* Sr8Zr2Ta19Fe19Co2Sb21S8 [P3m1]: r2SCAN meta-GGA cell volume per atom 19.4 Å^3/atom